With HSEsol, we obtain for Co2Ni3 in I4/mmm a maximum local spin moment of 2.123 μ_B. Calculations on tetragonal uranium oxysulfide in P4/nmm, #129 with DFT-PBEsol yield a maximum local spin moment of 1.554 μ_B. In experiments on it, the ordered moment is 2 μB (PbFCl type, for U).